Calculated properties

## BaCaAg2As2 (P-3m1), +2% biaxial strain in the (11-20) plane, other dimensions held
BEEF-vdW results
E(ε) − E(0): 6.034 meV per atom
average in-plane stress (σxx + σyy)/2 (tensile > 0): 1.824 GPa

## BeAl2Te3Se (P1), uniaxial strain ∥ [100]: +3%
LDA results
E(ε) − E(0): 3.211 meV per atom
tension-positive uniaxial stress: 1.378 GPa

## Sr2Bi2O7 (Imma), uniaxial strain ∥ [001]: -2.4%
optB88-vdW results
E(ε) − E(0): 4.323 meV per atom
tension-positive uniaxial stress: -3.664 GPa

## La2Ag2O5 (C2/m), (100) in-plane biaxial strain of -3%
GGA-PBEsol results
remark: doubtful
E(ε) − E(0): 18.85 meV per atom

## GaAl2N3 (P-3m1), uniaxial strain ∥ [11-20]: +1%
LDA results
E(ε) − E(0): 1.306 meV per atom
tension-positive uniaxial stress: 5.012 GPa

## Sn2PtS3Se3 (P3m1), uniaxial strain ∥ [0001]: -1.2%
LDA results
remark: doubtful: it relaxed to a cell whose proportions differ from the given one's by over 8%
E(ε) − E(0): 0.312 meV per atom
tension-positive uniaxial stress: -0.401 GPa

## FeNi2Te4 (C2/m), +1% biaxial strain in the (001) plane
CHGNet 0.3.0 (machine-learned potential) results
E(ε) − E(0): 0.887 meV per atom
average in-plane stress (σxx + σyy)/2 (tensile > 0): 0.694 GPa

## Ga2NSb (Pmc2_1), uniaxial strain ∥ [100]: -2.4%
PET-OMat-S (machine-learned potential) results
E(ε) − E(0): 1.666 meV per atom
tension-positive uniaxial stress: -1.151 GPa

## wurtzite GaN (P63mc), +2% biaxial strain in the (10-10) plane
PET-MAD-S 1.6 (machine-learned potential) results
E(ε) − E(0): 11.00 meV per atom
average in-plane stress (σxx + σyy)/2 (tensile > 0): 7.448 GPa

## InScAl3N5 (R3m), -2.4% uniaxial strain along [0001]
LDA results
E(ε) − E(0): 7.045 meV per atom
tension-positive uniaxial stress: -7.813 GPa

## Cd2Hg3Te5 (R3m), ε_biax = -3% in the (0001) plane, all other strains zero
r²SCAN results
E(ε) − E(0): 20.00 meV per atom
average in-plane stress (σxx + σyy)/2 (tensile > 0): -3.217 GPa

## strontium metavanadate (C2/m), (010) in-plane biaxial strain of +2.4%
CHGNet 0.3.0+D3(BJ) (machine-learned potential) results
E(ε) − E(0): 3.404 meV per atom
average in-plane stress (σxx + σyy)/2 (tensile > 0): 1.543 GPa